Relaxed structures from a DFT study of CH3CH(CH3)O adsorbed on Si/Ti-terminated Ti5Si3(0001)

They can include metastable forms and reference structures, such as a clean host or a free molecule. Learned potentials proposed many of the starting structures, and made any amorphous part.

A slab (C3H7OSi36Ti54, net moment 3.4 μB), relaxed in rev-vdW-DF2 with the first 48 atoms held:
101
Lattice="12.894 0 0 -6.447 11.1665 0 0 0 25" pbc="T T F"
Si 6.447 0.807 6
Si 2.525 1.458 6
Si 10.369 1.458 6
Ti 0 1.858 6
Ti 4.838 2.793 6
Ti 8.056 2.793 6
Si 0 4.529 6
Si 3.922 5.18 6
Si 8.972 5.18 6
Ti 6.447 5.58 6
Ti -1.609 6.515 6
Ti 1.609 6.515 6
Si 6.447 8.251 6
Si -2.525 8.902 6
Si 2.525 8.902 6
Ti 0 9.303 6
Ti -4.838 10.237 6
Ti 4.838 10.237 6
Ti 4.298 0 7.276
Ti 8.596 0 7.276
Ti -2.149 3.722 7.276
Ti 2.149 3.722 7.276
Ti -4.298 7.444 7.276
Ti 4.298 7.444 7.276
Ti 1.609 0.929 8.552
Ti 11.285 0.929 8.552
Ti 6.447 1.864 8.552
Si 3.922 2.264 8.552
Si 8.972 2.264 8.552
Si 0 2.915 8.552
Ti 4.838 4.651 8.552
Ti 8.056 4.651 8.552
Ti 0 5.586 8.552
Si -2.525 5.987 8.552
Si 2.525 5.987 8.552
Si 6.447 6.637 8.552
Ti -1.609 8.373 8.552
Ti 1.609 8.373 8.552
Ti 6.447 9.308 8.552
Si -3.922 9.709 8.552
Si 3.922 9.709 8.552
Si 0 10.36 8.552
Ti 4.298 0 9.829
Ti 8.596 0 9.829
Ti -2.149 3.722 9.829
Ti 2.149 3.722 9.829
Ti -4.298 7.444 9.829
Ti 4.298 7.444 9.829
Si 6.447 0.759 11.123
Si 2.545 1.469 11.074
Si 10.347 1.47 11.075
Ti -0.001 1.824 11.084
Ti 4.861 2.807 11.085
Ti 8.033 2.808 11.082
Si 0.001 4.493 11.128
Si 3.88 5.204 11.123
Si 9.016 5.205 11.125
Ti 6.448 5.553 11.084
Ti -1.571 6.538 11.055
Ti 1.576 6.536 11.053
Si 6.446 8.227 11.075
Si -2.557 8.921 11.129
Si 2.557 8.92 11.116
Ti 0.001 9.263 11.054
Ti -4.869 10.255 11.083
Ti 4.867 10.255 11.084
Ti 4.244 0.028 12.532
Ti 8.65 0.021 12.532
Ti 2.145 3.661 12.532
Ti 10.751 3.661 12.532
Ti 4.345 7.479 12.533
Ti 8.545 7.478 12.532
Ti 1.617 0.933 13.47
Ti 11.277 0.929 13.469
Ti 6.447 1.897 13.476
Ti 4.864 4.635 13.477
Ti 8.026 4.633 13.475
Ti 0 5.647 13.508
Si -2.59 5.948 13.511
Si 2.588 5.95 13.517
Ti -1.556 8.343 13.506
Ti 1.529 8.327 13.472
Ti 6.443 9.3 13.47
Si 0 10.433 13.518
Si 3.957 2.285 13.721
Si 8.938 2.282 13.714
Si 0 2.889 13.687
Si 6.445 6.597 13.717
Si -3.943 9.721 13.683
Si 3.937 9.717 13.691
O -0.003 7.443 14.583
H 0.965 5.501 16.127
C 0.022 7.457 16.052
H -1.213 9.243 16.131
H -0.838 5.478 16.243
H -2.123 7.686 16.248
H 0.945 7.994 16.345
C 0.079 6.018 16.537
C -1.2 8.217 16.54
H 0.154 5.977 17.633
H -1.196 8.301 17.636

A slab (C3H7OSi36Ti54, net moment 1.7 μB), relaxed in rev-vdW-DF2 with the first 48 atoms held:
101
Lattice="12.894 0 0 -6.447 11.1665 0 0 0 25" pbc="T T F"
Si 6.447 0.807 6
Si 2.525 1.458 6
Si 10.369 1.458 6
Ti 0 1.858 6
Ti 4.838 2.793 6
Ti 8.056 2.793 6
Si 0 4.529 6
Si 3.922 5.18 6
Si 8.972 5.18 6
Ti 6.447 5.58 6
Ti -1.609 6.515 6
Ti 1.609 6.515 6
Si 6.447 8.251 6
Si -2.525 8.902 6
Si 2.525 8.902 6
Ti 0 9.303 6
Ti -4.838 10.237 6
Ti 4.838 10.237 6
Ti 4.298 0 7.276
Ti 8.596 0 7.276
Ti -2.149 3.722 7.276
Ti 2.149 3.722 7.276
Ti -4.298 7.444 7.276
Ti 4.298 7.444 7.276
Ti 1.609 0.929 8.552
Ti 11.285 0.929 8.552
Ti 6.447 1.864 8.552
Si 3.922 2.264 8.552
Si 8.972 2.264 8.552
Si 0 2.915 8.552
Ti 4.838 4.651 8.552
Ti 8.056 4.651 8.552
Ti 0 5.586 8.552
Si -2.525 5.987 8.552
Si 2.525 5.987 8.552
Si 6.447 6.637 8.552
Ti -1.609 8.373 8.552
Ti 1.609 8.373 8.552
Ti 6.447 9.308 8.552
Si -3.922 9.709 8.552
Si 3.922 9.709 8.552
Si 0 10.36 8.552
Ti 4.298 0 9.829
Ti 8.596 0 9.829
Ti -2.149 3.722 9.829
Ti 2.149 3.722 9.829
Ti -4.298 7.444 9.829
Ti 4.298 7.444 9.829
Si 6.447 0.756 11.126
Si 2.545 1.471 11.074
Si 10.348 1.471 11.075
Ti 0 1.824 11.084
Ti 4.862 2.806 11.084
Ti 8.032 2.806 11.082
Si 0 4.492 11.117
Si 3.88 5.204 11.123
Si 9.013 5.204 11.123
Ti 6.447 5.554 11.085
Ti -1.575 6.535 11.054
Ti 1.575 6.534 11.053
Si 6.447 8.228 11.073
Si -2.558 8.921 11.129
Si 2.556 8.92 11.127
Ti -0.001 9.258 11.054
Ti -4.869 10.256 11.083
Ti 4.867 10.256 11.084
Ti 4.242 0.028 12.532
Ti 8.653 0.025 12.531
Ti 2.142 3.664 12.533
Ti 10.753 3.665 12.532
Ti 4.349 7.479 12.533
Ti 8.544 7.477 12.532
Ti 1.617 0.938 13.469
Ti 11.278 0.938 13.469
Ti 6.448 1.9 13.475
Ti 4.865 4.636 13.477
Ti 8.028 4.635 13.476
Ti -0.001 5.68 13.473
Si -2.588 5.951 13.518
Si 2.588 5.95 13.516
Ti -1.557 8.344 13.507
Ti 1.556 8.344 13.506
Ti 6.447 9.297 13.469
Si 0 10.437 13.508
Si 3.957 2.287 13.718
Si 8.938 2.286 13.715
Si 0 2.898 13.691
Si 6.447 6.596 13.722
Si -3.945 9.722 13.682
Si 3.946 9.723 13.687
O 0.001 7.449 14.583
C -0.011 7.433 16.052
H -2.176 7.625 16.112
H 2.155 7.581 16.154
H -1.273 9.187 16.219
H 1.283 9.161 16.239
H -0.025 6.368 16.355
C -1.281 8.125 16.522
C 1.262 8.099 16.545
H -1.362 8.092 17.618
H 1.319 8.069 17.643
